DFT results

Bi4SeS5 (Pm), sheet, 3 layers | HSE06@PBE (remark: doubtful) | VBM depth below vacuum 5.83 eV
AlInPAs (11-20) surface (No. 160), 8.1 Å film | DFT (PBE) | VBM depth below vacuum 5.20 eV
Al4N3P (11-20) surface (No. 156), 6.5 Å film | DFT (PBEsol) | VBM depth below vacuum 4.91 eV
HfLa2BaO6 (001) surface (No. 14), 8.7 Å film | DFT (PBEsol) | VBM depth below vacuum 4.01 eV